## Cs3AuC4 in I4/mmm
DFT-HSE06 results
ΔHf: 0.27 eV per atom

## Cs2Ag2BrCl5 in I4mm, no spin
HSEsol results
computed E_gap: 0.00 eV

## rhombohedral Al3CuSc2 in No. 166
DFT-r2SCAN results
average volume per atom: 17.0 Å³/atom

## tetragonal Ag3ClCrO4 in No. 129
DFT-PBE results
magnetic moment: 0.00 μB/atom

## cubic O2Os in No. 225
DFT-r2SCAN results
magnetic moment: 0.00 μB/atom

## RbAsO2 in Pbcm
r2SCAN+rVV10 results
mass per unit volume: 4.20 g/cm³
decomposition energy ΔEd (compound minus competing phases): -46 meV atom⁻¹
cohesive energy per atom: 4.08 eV per atom

## orthorhombic HO2V in No. 29
r2SCAN+rVV10 results
computed lowest direct bandgap: 0.44 eV

## triclinic FeMg2O6W in No. 1
r2SCAN+U results
mass per unit volume: 5.82 g/cm³

## tetragonal Hg3K4O4 in No. 123
DFT-HSE06 results
computed E_gap: 2.02 eV

## MgZrF6 in P312
r2SCAN0 results
ΔHf: -4.07 eV per atom

## orthorhombic Si4YZr3 in No. 51
DFT-r2SCAN results
average volume per atom: 18.6 Å³/atom

## tetragonal F6MnNi2 in No. 136
DFT-PBEsol results
ΔHf: -1.84 eV per atom

## orthorhombic CaCu2P2Sr in No. 58
DFT-HSE06 results
magnetic moment: 0.00 μB/atom

## monoclinic Bi4O7 in No. 4
DFT-r2SCAN results
ΔHf: -1.17 eV per atom

## PbCl4 in P21/m
DFT-PBE results
magnetic moment: 0.00 μB/atom

## monoclinic B2BiO6Sb in No. 4
DFT-HSE06 results
magnetic moment: 0.00 μB/atom